DFT results

the reaction Ir(EtCp)(cod)* → Ir(cod)* + (EtCp)* on Al/Ir-terminated IrAl(110) (cod: 1,5-cyclooctadiene) was studied in harmonic transition-state theory on r2SCAN+rVV10//rev-vdW-DF2 (remark: the same calculation in rev-vdW-DF2 missed its lab check on barriers; the saddle is mainly another motion than the bond's breaking), where its log10 of the forward rate constant in s⁻¹ (200 °C) equals 1.6, its log10 of the forward rate constant in s⁻¹ (300 °C) equals 3.5, its log10 of the forward rate constant in s⁻¹ (400 °C) equals 4.9, its log10 of the backward rate constant in s⁻¹ (300 °C, per site at unit coverages) equals -16.2 and its log10 of the reaction probability per collision from the gas (300 °C) equals -4.5.
Within harmonic transition-state theory on rev-vdW-DF2, the elementary step CF₃CHO* + * → CF₃CO* + H* on Rh(111) (remark: this method missed its lab check on barriers) is found to have a log10 of the forward rate constant in s⁻¹ (200 °C) of 11.2, a log10 of the forward rate constant in s⁻¹ (300 °C) of 11.5, a log10 of the forward rate constant in s⁻¹ (400 °C) of 11.7, a log10 of the backward rate constant in s⁻¹ (300 °C, per site at unit coverages) of 6.2 and a log10 of the reaction probability per collision from the gas (300 °C) of 0.0.
Within harmonic transition-state theory on RPBE//rev-vdW-DF2, the reaction Mo(CH2CHCH2)Cp(CO)* → Mo(CH2CHCH2)(Cp)* + CO* on Mo(110) is found to have a log10 of the forward rate constant in s⁻¹ (200 °C) of 4.5, a log10 of the forward rate constant in s⁻¹ (300 °C) of 5.9, a log10 of the forward rate constant in s⁻¹ (400 °C) of 7.0 and a log10 of the backward rate constant in s⁻¹ (300 °C, per site at unit coverages) of 6.6.
the reaction Ru(EtCp)(dmpd)* → Ru(CH3C(CH)CHC(CH2)CH3)(EtCp)* + H* on Ru(0001) precovered with 0.6 dmpd per nm² (1.59 nm² cell, dmpd: 2,4-dimethylpentadienyl) was studied in harmonic transition-state theory on optB88-vdW//rev-vdW-DF2 (remark: the same calculation in rev-vdW-DF2 missed its lab check on clean surfaces' barriers; may be too fast, as any rise to the separated fragments isn't counted), where its log10 of the forward rate constant in s⁻¹ (200 °C) equals 6.1, its log10 of the forward rate constant in s⁻¹ (300 °C) equals 6.9 and its log10 of the forward rate constant in s⁻¹ (400 °C) equals 7.5.
Within harmonic transition-state theory on rev-vdW-DF2, the transformation of surface-bound Mo(NH₃)F₆ into surface-bound Mo(NH₂)(HF)F₅ on the Mo/N-terminated (001) facet of β-phase Mo₂N (remark: this method missed its lab check on barriers; the program warned about an electronic state; only an estimate, as no saddle converged) is found to have a log10 of the forward rate constant in s⁻¹ (200 °C) of -3.5, a log10 of the forward rate constant in s⁻¹ (300 °C) of -0.5, a log10 of the forward rate constant in s⁻¹ (400 °C) of 1.6 and a log10 of the backward rate constant in s⁻¹ (300 °C) of 6.3.
the reaction CH₃OH* + F* → CH₃O* + HF* on the Ir(211) surface was studied in harmonic transition-state theory on optB88-vdW//rev-vdW-DF2 (remark: the same calculation in rev-vdW-DF2 missed its lab check on barriers; the saddle is mainly another motion than the bond's breaking), where its log10 of the forward rate constant in s⁻¹ (200 °C, per site at unit coverages) equals 9.4, its log10 of the forward rate constant in s⁻¹ (300 °C, per site at unit coverages) equals 9.7, its log10 of the forward rate constant in s⁻¹ (400 °C, per site at unit coverages) equals 10.0 and its log10 of the backward rate constant in s⁻¹ (300 °C, per site at unit coverages) equals 9.4.
Within harmonic transition-state theory on RPBE//rev-vdW-DF2, CH₂CHC* dissociation to CH₂* + CHC* on Si-precovered CoSi(100) (Co/Si termination, 15.4 Si adatoms nm⁻²) (simulation cell of 1.17 nm² in the surface plane) (remark: the barrier may be too high, as the path starts above the reactants' lowest state) is found to have a log10 of the forward rate constant in s⁻¹ (200 °C) of -15.8, a log10 of the forward rate constant in s⁻¹ (300 °C) of -10.9 and a log10 of the forward rate constant in s⁻¹ (400 °C) of -7.4.
the reaction SiC* → C* + Si* on Si-terminated C54-TiSi2(111) was studied in harmonic transition-state theory on RPBE//rev-vdW-DF2, where its log10 of the forward rate constant in s⁻¹ (200 °C) equals -0.4, its log10 of the forward rate constant in s⁻¹ (300 °C) equals 2.0 and its log10 of the forward rate constant in s⁻¹ (400 °C) equals 3.6.